Calculated properties

Calculations on (110) cleavage of Cd1 S1 (space group F$\bar{4}$3m, No. 216) (cut between atomic planes 2.08 Å apart, with Cd and S outermost on both sides) with r²SCAN yield a traction (at a rigid opening of 0.15 Å) of 5.39 GPa, a traction (at a rigid opening of 0.3 Å) of 8.36 GPa, a traction (at a rigid opening of 0.45 Å) of 9.65 GPa, a traction (at a rigid opening of 0.56 Å) of 9.86 GPa, a traction (at a rigid opening of 0.6 Å) of 9.83 GPa and a traction (at a rigid opening of 0.8 Å) of 9.09 GPa.